Calculated properties

With r2SCAN, we obtain for L21 Cu2ZnAl an electron-phonon coupling constant λ of 0.251 and an average distance an electron travels between collisions at 300 K of 25.85 nm.